interstitial O in amorphous InGaZnO4 was studied in HSE06 (relaxed in HSE06) (remark: a learned potential made the glass; not checked against measurements, and a related check on crystals missed), where its standard deviation over sites of the effective correlation energy U equals 0.46 eV.